DFT results

## non-crystalline SiO2 with 4.1 surface OH groups per square nanometer, triethylaluminium adsorbed, 1.45 nm² cell, gas at 10 Pa
transition-state theory on ωB97M-V//r²SCAN+rVV10 results
remark: not checked against measurements; one patch of a glass that a learned potential made; the slab has a lower form
log10 of the equilibrium fractional coverage by the intact molecule, ignoring reactions (250 °C): -4.9